Compound	Symmetry	System	Theory	Lowest zone-center optical phonon frequency (negative if imaginary) [1/cm]
MoP	P63/mmc	+2% biaxial strain in the (0001) plane, other dimensions held	PBEsol	166.8
Sc4RhAu2Ga	R-3m	-	MACE-MPA-0 (machine-learned potential)	43.53
AlGa$_{2}$NSb$_{2}$	P3m1	-	SevenNet-0 (machine-learned potential)	-26.16
Ni$_{3}$Fe$_{3}$Cu	R3m	-	SevenNet-0 (machine-learned potential)	31.56
CaAuCdGe2	I-4m2	-	MACE-MPA-0 (machine-learned potential)	33.01
GaVO$_{4}$ (gallium vanadate)	Pnc2	-	PET-OMat-S (machine-learned potential)	131.2
PtPd$_{2}$Co$_{2}$	I4mm	-	PBEsol	85.97
PdSrBr$_{6}$	R$\bar{3}$	-	PBEsol	47.74
Ag$_{5}$Au$_{4}$	I4/mmm	-	SevenNet-0 (machine-learned potential)	55.47
C$_{2}$N$_{2}$Te$_{4}$	P2$_{1}$/c	-	PET-MAD-S 1.6+D3(BJ) (machine-learned potential)	15.17
Cu$_{5}$W	Amm2	-	PET-OMat-S (machine-learned potential)	57.45
Sn$_{4}$AgAuPtCo	Cm	-	PET-OMat-S (machine-learned potential)	47.16